At the HISS level, a Si vacancy with N in place of C beside it near the interface of SiO2 on the polar faces of 4H-SiC (in the 4H-SiC, 3.2 Å away from interface 1 with SiO2, Si face (0001)) (remark: one site in one model; one charge is only metastable; the defect moves or rebonds away from this site; includes a wider rearrangement of the stack; its rebonding leaves an atom further out short of a bond; a broken-symmetry spin state; the same calculation in HSE06 missed its lab check) shows a +1/0 CTL referenced to the 4H-SiC VBM of -0.33 eV. According to LAK on r2SCAN geometries, a Ga atom (bonded to 4 O; 3.25 Å from the defect) (the higher in coupling of 2 such) at an O vacancy holding two H (charge 0; as two H on metals; the missing O was bonded to 2 Ga and 1 Zn; nearest metals Ga at 2.0 Å, Zn at 2.0 Å, Ga at 2.3 Å, Ga at 3.2 Å and Ga at 3.2 Å) in amorphous Ga-Zn oxide (Ga:Zn = 2:1) (remark: such values missed their lab check; a learned potential made the glass) has a ⁷¹Ga NMR quadrupolar coupling parameter C_Q of 24.6 MHz. According to r²SCAN, bulk InSb (F-43m) in which 6.25% of the antimony sites are occupied by sulfur (impurity density 9.0×10²⁰ cm⁻³) (periodically repeated neutral impurity, at the pure host's r2SCAN+rVV10 lattice constants, SOC not included) (remark: not checked against measurements; the doped cell's gap is inverted) has a dopant-induced shift of the lowest CBM sublevel of -0.353 eV, a spectral weight (split conduction band edge, lowest level) of 89 %, an energy of the second-lowest split conduction-band-edge level in the doped crystal relative to the undoped edge of 1.323 eV and a spectral weight of the second-lowest CBM-derived level of 7 %. At the HSE level, the complex formed by a Ga-on-Al substitution and a Ga-on-Al substitution (GaAl–GaAl) in sapphire (Al2O3) (charge +1, spin 1/2, about C1 symmetry, nucleus: Al with 6 O at 1.82 to 1.99 Å, 1.86 Å from the atom with the most spin) shows a ²⁷Al quadrupolar coupling constant of -2.82 MHz, a η_Q of 0.70, a N↑ − N↓ in the atom's Voronoi cell of -0.009 electrons, a s-orbital spin population in the atom's PAW sphere of -0.003 electrons, a p-projected spin magnetization within the atom's PAW sphere of -0.005 electrons and an atomic d spin population ρ_d (PAW sphere) of -0.002 electrons. At the LAK on r2SCAN geometries level, an In atom (bonded to 6 O; 3.93 Å from the defect) at an O vacancy (charge +2; the missing O was bonded to 4 Zn; nearest metals Zn at 2.0 Å, Zn at 2.4 Å, Zn at 2.8 Å, Zn at 2.8 Å and Zn at 3.1 Å) in amorphous In-Zn oxide (In:Zn = 1:2) (remark: such values missed their lab check, which had only other elements; a learned potential made the glass; includes a lasting rearrangement of the glass) shows a ¹¹⁵In NMR quadrupolar coupling parameter C_Q of -103 MHz. According to ωB97M-V/SMD//B3LYP-D4, Ge–Si bond cleavage in GeH(SiH3)2-SiH3 (SiGe cluster model) by OH⁻ and N(CH3)4⁺ in aqueous solution (direct reaction with 1 M pre-associated etchant without forming an adduct, 3 extra explicit solvent waters) (remark: this method missed its lab check; the change with temperature is unreliable; ωB97M-V's barriers for Ge and SiGe are far above those from measured etch rates) has a free energy of activation ΔG_act (80 °C, max. rise from reactants or any prior minimum) of 129.6 kJ/mol and a log10 k (Eyring, per bond, k in s⁻¹, 80 °C, 1 M preassociated etchant) of -6.3. According to DD-r2SCAN, a Sb-on-N substitution (SbN) in AlN (aluminum nitride) (overall spin moment 1 μB when the defect charge is +1, 0 μB when it is 0) (remark: the carrier changes its orbital on the way; such barriers missed their lab check, and real ones can be far lower) has a non-radiative hole-capture barrier by Marcus theory, starting from charge state 0 of 0.90 eV. According to PBEsol on r2SCAN geometries, interstitial Mn (Mn_i) in Pd2Si (palladium silicide) (P-62m) (remark: not checked against measurements) has a dissolution energy of Mn, referenced to bulk Mn of 1.08 eV.